Calculated properties

- fourth intermediate in the aqueous cleavage of the Si-N bond of Si(NHSiH3)2F-NHSiH3 (a cluster model of silicon nitride) by HF with H3PO4, 3 further explicit waters, etchant at 1 mol/L, its parts already together, associative path; at this point: adduct: ωB97M-V/SMD//B3LYP-D4 bond order (Wiberg) of the Si–N linkage to the departing fragment 0.66, IAO partial charge of the leaving nitrogen atom -1.18 e, new-bond Si–O Wiberg index 0.46
- α-cristobalite SiO₂(101) surface with 4.9 single silanol groups per nm², band of the umbrella of CH3 bonded to O (3 modes per cell) at the reacting site before the step O-Hf(OMe)3* → O-HfH(OMe)2* + H2C=O (earlier: Hf(OMe)4 monomer binds at O-H and loses OMe as MeOH), supercell cross-section 1.6 nm²: r2SCAN+rVV10 (remark: such values missed their lab check in r2SCAN+rVV10) intensity-weighted mean harmonic frequency 1469 cm⁻¹, harmonic vibrational frequency upon H-to-D isotopic substitution 1097 cm⁻¹
- cubic HfN in Fm3̄m, No. 225, bound P–vacancy pair, with the vacancy on the Hf site,, P coordination: 1 N, incl. E_f(V_Hf) vs. elemental Hf, P source: P2 gas: RPBE on rescaled r2SCAN geometries (remark: not checked against measurements) energy of solution ΔE_sol (ZPE not included) 4.08 eV, zero-point-corrected dissolution energy (zero-point term from r²SCAN) 4.13 eV
- amorphous In-Ga-Zn oxide (In:Ga:Zn = 1:4:1), O atom (of a hydroxyl; neighbours Zn at 1.90 Å (which has 4 O), Zn at 1.95 Å (4 O), Ga at 2.26 Å (5 O); H at 1.005 Å; 1.01 Å from the defect) at interstitial H (charge +1; as a hydroxyl; nearest metals Ga at 2.3 Å, Zn at 2.4 Å, Zn at 2.4 Å, Ga at 2.7 Å and Ga at 3.0 Å): LAK with a full core hole on r2SCAN geometries (remark: such values missed their lab check; a learned potential made the glass) O K-edge XAS onset shift vs. the same atom in the defect-free structure 1.42 eV, shift in the center of gravity of the O K-edge absorption relative to the same atom without the defect 0.76 eV
- reaction Ni(iPr-dad)2* → Ni(iPr-dad)* + iPr-dad* on Al-terminated Ni2Al3(10-11), iPr-dad: 1,4-diisopropyl-1,4-diazabutadiene: rev-vdW-DF2 (remark: this method missed its lab check; the path may rise further; only an estimate, as no saddle converged) activation barrier relative to the adsorbed reactant 1.12 eV, apparent activation barrier, referenced to the gas-phase reactant -1.42 eV
- cubic ordered AlSb₀.₇₅As₀.₂₅ in P4̄3m, No. 215, Pd interstitial (Pdᵢ), ordered phase of the alloy: r2SCAN+rVV10 with HSE06 band edges (remark: a lower state may be missing) ZPL energy for electron capture by the +1 charge state 1.19 eV
- perovskite SrTiO3 with 1 Pb for Sr in 8 formula units, stress-free, space group R3, pseudocubic axes a ≤ b ≤ c: DFT (LDA) (remark: not checked against measurements; omits the quantum motion that keeps real SrTiO3 non-polar; includes local shifts around the defects) mean polar off-centring of titanium along the a axis 0.039 angstrom, polar displacement parallel to b averaged over titanium sites 0.039 angstrom, average polar shift of Ti in the c direction 0.039 angstrom
- wurtzite AlN, pair made of Ge incorporated on the Al sublattice and B incorporated on the Al sublattice (Ge_Al–B_Al), Cs-symmetric defect, net charge +1: RPBE at r2SCAN's lattice mean B–N distance (defect B to 3 N neighbours) 1.644 angstrom
- gas-phase oxidative addition of H₂O to Ir(Me-amd)(CO)₂ to give IrH(Me-amd)(OH)(CO)₂, Me-amd: N,N'-dimethylacetamidinate: ωB97X-D3(BJ) Hirshfeld atomic charge q(Ir) in the product 0.25 e
- the gas-phase dissociative ionization e⁻ + Nb(O)H(OiPr)2 → Nb(O)H(OiPr)⁺ (rearranged) + OiPr + 2 e⁻: ωB97M-V//ωB97X-D3(BJ) (remark: not checked against measurements; a ground state's spin is unsure) reaction threshold energy from thermochemistry at 0 K 12.19 eV
- SiHI₂(ads) → SiHI(ads) + I(ads) on TiSi(210) (Si termination, b < c < a setting): RPBE//rev-vdW-DF2 (remark: a bond is so stretched that an adsorbate may be little more than its pieces; no saddle, as the path falls straight to the products) top of the proposed energy profile, referenced to the adsorbed reactant 0.07 eV
- an O vacancy holding one H in amorphous In-W oxide (In:W = 14:1), charge +1, with H bonded to W at 1.70 Å, and 2.27 Å from the nearest O: DFT (r2SCAN) (remark: a learned potential made the glass; this method's wavenumbers just missed their lab check) ω_max of H (harmonic) 1932 cm⁻¹, net Bader charge of H -0.25 e
- monoclinic InGaZnO₄ in P2/m, No. 10, pair made of the F interstitial and Li incorporated on the Zn sublattice (Fᵢ–Li_Zn), ordered cation arrangement, net magnetization 3 μB (q = +1), 2 μB (q = 0), local-minimum rather than ground-state structure for q = 0: HSE06 + one-dimensional multiphonon theory (remark: the same atoms are lower as another defect; from an extrapolated curve; such values missed their lab check badly, and real capture can be far faster) hole capture cross-section σ_p at 300 K via direct multiphonon emission, defect charge q = 0 before capture 4.4e-16 cm², hole capture cross-section σ_p at 150 K via direct multiphonon emission, defect charge q = 0 before capture 1.1e-16 cm², hole capture cross-section σ_p at 450 K via direct multiphonon emission, defect charge q = 0 before capture 8.6e-16 cm², hole capture coefficient C_p at 300 K by direct multiphonon capture, initial charge state 0 3.6e-09 cm³/s, apparent activation energy E_σ for hole capture at charge 0, from the cross-section near 300 K 0.05 eV
- gaseous GaMe2(PH3), name: dimethyl(phosphine)gallium: binary-encounter-Bethe (BEB) theory on G0W0 levels//ωB97X-D3(BJ) (remark: not checked against measurements) peak position of the electron-impact ionization cross section 65 eV
- pristine RuAl(110), surface Ru atom (bonded to 6 Al and 4 Ru, and to 2 C of the adsorbate; 0.2 Å above the adsorbate-free surface's top heavy atom) beside intact adsorbed NiCp2, adsorbate coverage of 1.00 per nm²: r2SCAN on r2SCAN+rVV10 geometries (remark: partly dissociated, with a bond stretched by over 18%) atoms-in-molecules (AIM) charge on Ru in the ground state -1.42 e, Q_Bader of Ru (final state, incl. core-hole charge) -1.33 e
- hexagonal BN, pair made of Si incorporated on the B sublattice and O incorporated on the N sublattice (Si_B–O_N), at the measured lattice, charge -1, spin 1/2, about C1 symmetry, nucleus: B with 3 N at 1.42 to 1.46 Å, 2.58 Å from the atom with the most spin: r2SCAN on HSE06 geometries (remark: this charge is never the stable one; in a test radical the isotropic part was over 25% off the all-electron value) isotropic ¹¹B hyperfine coupling constant 7.26 MHz, dipolar hyperfine coupling T of ¹¹B (A∥ = a_iso + 2T) 0.72 MHz